First-principles data

Formula	Symmetry	System	Theory	Formation energy [eV]
ordered In0.5Al0.5N	No. 31	neutral In antisite on the Al site (site 2 of 2), 32-atom supercell, elemental reference states	MACE-MPA-0+D3(BJ) (machine-learned potential)	2.96